DFT results

| formula | method | remark | result | measured |
|---|---|---|---|---|
| WO3(001)/Pd(001) interface | r2SCAN+rVV10 with HSE06 band edges | - | electron barrier height 0.339 eV | - |
| Fm-3m TiN(100) on C2/m Zn2V2O7(021) | r2SCAN+rVV10 with HSE06 band edges | this method failed a lab check: a barrier's change between two metals on one substrate | electron barrier height 0.264 eV; hole barrier height 3.19 eV | - |
| Fm-3m TiN(100) on F-43m GaN(100) | r2SCAN+rVV10 with HSE06 band edges | this method failed a lab check: a barrier's change between two metals on one substrate | electron barrier height 1.22 eV; hole barrier height 1.78 eV | TiN on GaN: Schottky barrier for electrons 0.61 eV |
| P42/mnm TaO2(100) on Pbam Ca2SnO4(010) | r2SCAN+rVV10 with HSE06 band edges | this method failed a lab check: a barrier's change between two metals on one substrate | electron barrier height 0.296 eV; hole barrier height 4.18 eV | - |
| cubic ZrIr3(110) contact to orthorhombic NaMgF3(001) | r2SCAN+rVV10 with HSE06 band edges | this method failed a lab check: a barrier's change between two metals on one substrate | electron barrier height 2.87 eV; hole barrier height 6.74 eV | - |
| cubic MgCu2(110) contact to orthorhombic Ba2ZnBi2(010) | r2SCAN+rVV10 with HSE06 band edges | this method failed a lab check: a barrier's change between two metals on one substrate | electron barrier height 0.0970 eV; hole barrier height -0.0651 eV | - |
| cubic NiSi2(111) contact to monoclinic Nb2O5(111) | r2SCAN+rVV10 with HSE06 band edges | this method failed a lab check: a barrier's change between two metals on one substrate | electron barrier height 0.276 eV; hole barrier height 3.83 eV | - |
| P-6m2 NbN(10-11) on Fm-3m MnSe(100) | r2SCAN+rVV10 with HSE06 band edges | this method failed a lab check: a barrier's change between two metals on one substrate | electron barrier height 1.02 eV; hole barrier height 1.17 eV | - |